DFT results

Ni3B (R-3c) was studied in r2SCAN, where its density of states within about 0.2 eV of the Fermi energy equals 0.413 states/eV per atom.
Within HSE03+SOC, WHfGe2Si2 (P4mm, #99) is found to have a density of states within about 0.2 eV of the Fermi energy of 0.233 states/eV per atom.
Al3AgTi2 (Cmmm, #65) (+0.75% (010) biaxial strain) was studied in r2SCAN, where its density of states within about 0.2 eV of the Fermi energy equals 0.460 states/eV per atom, its E(ε) − E(0) equals 1.193 meV atom⁻¹ and its average in-plane stress (tensile positive) equals 1.534 GPa.
rock salt TaC ([111] axis strained uniaxially by +1.5%) was studied in N12, where its density of states within about 0.2 eV of the Fermi energy equals 0.305 states/eV per atom, its Fermi velocity averaged over the Fermi surface equals 9.618 10⁵ m/s, its E(ε) − E(0) equals 3.196 meV atom⁻¹ and its applied uniaxial stress (σ > 0 for tension) equals 6.830 GPa.
YFe2Ga2C (P4/mmm) (+3% biaxial strain in the (001) plane, other dimensions held) was studied in LDA, where its density of states within about 0.2 eV of the Fermi energy equals 0.818 states/eV per atom, its E(ε) − E(0) equals 33.24 meV atom⁻¹ and its average in-plane stress (tensile positive) equals 12.67 GPa.
Ag3Sc2 (I4/mmm, #139) was studied in r2SCAN+D3(BJ)-ATM, where its density of states within about 0.2 eV of the Fermi energy equals 0.597 states/eV per atom.
SnNi3 (P6_3/mmc, #194) was studied in r2SCAN, where its density of states within about 0.2 eV of the Fermi energy equals 0.579 states/eV per atom and its E − E(Pm-3m) equals 1.94 meV atom⁻¹.
Within PBEsol+SOC, corundum V2O3 (R-3c, #167) (+2% (11-20) biaxial strain) is found to have a density of states within about 0.2 eV of the Fermi energy of 0.326 states/eV per atom, a largest on-site spin moment of 1.021 μB and a maximum on-site orbital magnetic moment (absolute value) of 0.011 μB. Experimentally, unstrained V2O3 (R-3c) has an ordered moment of 1.2 μB (for V).
NiAs-type ScTe (P63/mmc) (+2% uniaxial strain along [1-100]) was studied in v2-sregTM, where its density of states within about 0.2 eV of the Fermi energy equals 0.837 states/eV per atom.
Within AM05, PdRhTi4 (P4/mmm, #123) (-3% (001) biaxial strain) is found to have a density of states within about 0.2 eV of the Fermi energy of 0.667 states/eV per atom, an E(ε) − E(0) of 15.20 meV atom⁻¹ and an average in-plane stress (tensile positive) of -4.570 GPa.
RuRh3 (Cmmm) was studied in BEEF-vdW, where its density of states within about 0.2 eV of the Fermi energy equals 1.341 states/eV per atom and its Fermi velocity averaged over the Fermi surface equals 4.541 10⁵ m/s.
RuKO3 (P2_1/m, #11) was studied in optPBE-vdW, where its density of states within about 0.2 eV of the Fermi energy equals 0.605 states/eV per atom, its spin polarization around the Fermi energy equals 52.76 % and its largest on-site spin moment equals 0.581 μB.